Calculated properties

r2SCAN run on the fcc Rh(111) / 7 atomic planes of N-terminated rock-salt TiN(111) / fcc Rh(111) junction, listed from the bottom up, matched at 9:7:9 surface cells, strained by up to 1.2%, each crystal's close-packed rows turned from the last one's by 19° then 19°, the two leads twinned (remark: an idealized interface) finished: net charge per unit area of the bottom Rh from Bader analysis = 3.1 e/nm², total Bader net charge of the TiN divided by cross-sectional area = -6.1 e/nm², net Bader charge of the upper Rh normalised to interface area = 3.1 e/nm²
r2SCAN run on the fcc Rh(111) / CsCl-type RhAl(110) junction, listed from the bottom up, matched at 10:5 surface cells, strained by up to 2.4%, close-packed rows parallel (remark: an idealized interface) finished: net charge per unit area of the bottom Rh from Bader analysis = -4.9 e/nm², net Bader charge per unit area of the upper RhAl = 4.9 e/nm²
r2SCAN run on the fcc Rh(111) / L12 Al3Sc(111) junction, listed from the bottom up, matched at 13:3 surface cells, strained by up to 1.7%, each crystal's close-packed rows turned from the last one's by 16° (remark: an idealized interface) finished: net charge per unit area of the bottom Rh from Bader analysis = -11.9 e/nm², net Bader charge per unit area of the upper Al₃Sc = 11.9 e/nm²
r2SCAN run on fcc Rh(001) / fcc Ir(001) interface, layers bottom-up, max. strain 0.6%, close-packed directions parallel (remark: an idealized interface) finished: net charge per unit area of the bottom Rh from Bader analysis = 0.5 e/nm², net Bader charge of the upper Ir normalised to interface area = -0.5 e/nm²
r2SCAN run on fcc Rh(111) / 4 atomic planes of fcc Al(111) / fcc Rh(111) junction, bottom to top, strain up to 3.2%, close-packed rows parallel, leads aligned (remark: an idealized interface) finished: net charge per unit area of the bottom Rh from Bader analysis = -18.5 e/nm², areal Bader charge density of the Al = 37.0 e/nm², net Bader charge of the upper Rh normalised to interface area = -18.5 e/nm²